Hf₃S₅Se (P3m1, no. 156) was studied in PBE+D3(BJ), where its enthalpy of formation equals -1.63 eV per atom.
Within DFT (PBEsol), K2AuPCl6 (Fm-3m) is found to have an enthalpy of formation of -1.03 eV per atom.
YLuTa2O8 (P2) was studied in SCAN (remark: doubtful: it includes the strain energy of another functional's geometry), where its enthalpy of formation equals -3.58 eV per atom.
GeSiC (P3m1, no. 156) was studied in DFT (PBE) (remark: doubtful: it includes the strain energy of another functional's geometry), where its enthalpy of formation equals 1.18 eV per atom.
LuCoIn4 (P2/m) was studied in DFT (PBE), where its enthalpy of formation equals -0.10 eV per atom.
ordered Hf₀.₂₅Zr₀.₇₅O₂ (Pmm2, no. 25) was studied in DFT (PBEsol), where its enthalpy of formation equals -3.39 eV per atom.
Within DFT-LDA, PtAg₂Cu₃ (P4mm, no. 99) is found to have an enthalpy of formation of 0.00 eV per atom.
Within DFT (PBE), NaAgBr2 (P3m1) is found to have an enthalpy of formation of -1.01 eV per atom.
Within DFT-LDA, VTaCSi (R3m, no. 160) (remark: doubtful: it includes the strain energy of another functional's geometry) is found to have an enthalpy of formation of -0.43 eV per atom.
In experiments on GeBi4Te7 (P-3m1), the formation enthalpy is -231.7 kJ/mol (298 K, EMF). Within DFT (PBEsol), GeBi₄Te₇ (P3̄m1, no. 164) (remark: doubtful: it includes the strain energy of another functional's geometry) is found to have an enthalpy of formation of -0.19 eV per atom.
Within DFT (PBEsol), Al₆P₂AsSb₃ (Pmm2, no. 25) is found to have an enthalpy of formation of -0.27 eV per atom.
In experiments on SnSb2Te4 (R-3m), the formation enthalpy is -140.4 kJ/mol, or -0.2079 eV/atom (298 K, EMF). SnSb2Te4 (I-4m2) was studied in DFT (PBEsol), where its enthalpy of formation equals -0.07 eV per atom.
Measurements on MoC (phase not stated) find a formation enthalpy of -8.368 kJ/mol (298 K). Within DFT-LDA, gamma'-molybdenum monocarbide (remark: doubtful: it includes the strain energy of another functional's geometry) is found to have an enthalpy of formation of -0.11 eV per atom.
A sheet of Ag3Ga3S2Se4 was studied in DFT (PBE) (remark: doubtful: it includes the strain energy of another functional's geometry), where its enthalpy of formation equals -0.29 eV per atom.
ScB₅As₆ (Amm2, no. 38) was studied in DFT-LDA (remark: doubtful: it includes the strain energy of another functional's geometry), where its enthalpy of formation equals 0.47 eV per atom.
In the lab, TaAl (phase not stated) shows a formation enthalpy of -19.2 kcal/mol (298 K). Within WC, TaAl (Cmmm, no. 65) is found to have an enthalpy of formation of -0.23 eV per atom.
Within r2SCAN+rVV10, Cd2Hg3Se2Te3 (Cm) (remark: doubtful: it includes the strain energy of another functional's geometry) is found to have an enthalpy of formation of -0.34 eV per atom.
YNi₂B (P6₂22, no. 180) was studied in DFT (PBE), where its enthalpy of formation equals -0.51 eV per atom.
Within DFT (PBEsol), K2NaNb3Se9 (P3m1) is found to have an enthalpy of formation of -0.79 eV per atom.
Gd₅Fe₂B₆ (R3̄m, no. 166) was studied in PBE+U, where its enthalpy of formation equals -0.43 eV per atom.
Within rev-vdW-DF2, an ultrathin sheet of ordered Sn₀.₅Ge₀.₅S is found to have an enthalpy of formation of -0.42 eV per atom.
Within DFT (PBE), Hf₂ZrNbO₈ (Pmm2, no. 25) is found to have an enthalpy of formation of -3.19 eV per atom.
Within DFT-LDA, an ultrathin sheet of TiMoSe₄ (remark: doubtful: it includes the strain energy of another functional's geometry) is found to have an enthalpy of formation of -0.76 eV per atom.
In the lab, GeO2 (amorphous) shows a formation enthalpy of -128.4 kcal/mol (298 K). Within SevenNet-0 (machine-learned potential), ideal β-cristobalite GeO2 (Fd-3m) is found to have an enthalpy of formation of -1.54 eV per atom.